Computed values

## trigonal FeBr2 in P-3m1, no. 164
PBE+D3 results
remark: D3 may have made this false
a: 3.685 angstrom
unit-cell edge length c: 6.186 angstrom
observed: a = 3.74, c = 6.171 Å (hexagonal)